We ran DFT-r2SCAN on KTlTeCl$_{6}$ (F$\bar{4}$3m, #216) (superlattice, 1/1 stacking) and found that its directionally averaged hole effective mass (harmonic mean) is 2.268 m₀.
We ran r2SCAN+D3(BJ) on Cs$_{2}$AgAuO$_{2}$ (cesium silver gold oxide) (Amm2, #38) (superlattice, 2/2 stacking) and found that its directionally averaged hole effective mass (harmonic mean) is 0.609 m₀.
When Y$_{2}$TaNbO$_{8}$ (yttrium tantalum niobium oxide) (P$\bar{1}$, #2) (superlattice, 2/2 stacking) is calculated with DFT-PBE, the directionally averaged hole effective mass (harmonic mean) is 1.815 m₀.
When HgPbMg2Se4 (P3m1) (3 + 3 superlattice) is calculated with DFT-r2SCAN, the directionally averaged hole effective mass (harmonic mean) is 0.355 m₀.